DFT results

DFT (r2SCAN) predicts that Sr5Si2N6 (C2/c) (at 300 K) has a cubic-to-harmonic force ratio in percent at classical thermal displacements of 14, a four-phonon share of heat-carrying phonon scattering in per cent of 16 and a wave-like tunneling share of κL in percent of 20.

DFT (r2SCAN) gives BaSnSi2O6 (No. 63) a heat of formation of -2.83 eV atom⁻¹.

r2SCAN with spin–orbit coupling predicts that electrons in HgCd3Te4 (No. 121) (remark: The undoped crystal's own electrons and holes change the coefficient by 10 μV/K or more up to 10¹⁸ per cm³ at 900 K, and the second set's often at heavier doping and lower temperature too. Those values hang on the gap, and on giving electrons and holes the same relaxation time. r2SCAN usually makes a gap too narrow. HSE06 gives these bands a gap of 0.87 eV) has a thermopower at 900 K for a doping level of 1e+18 cm⁻³ of -256 uV/K and a thermopower at 900 K for a doping level of 1e+19 cm⁻³ of -139 uV/K.

r2SCAN+rVV10 predicts that Al4SbAs3 (No. 215) (T/K = 300) has a cubic-to-harmonic force ratio in percent at classical thermal displacements of 17, a four-phonon share of heat-carrying phonon scattering in per cent of 16 and a wave-like tunneling share of κL in percent of 0.00.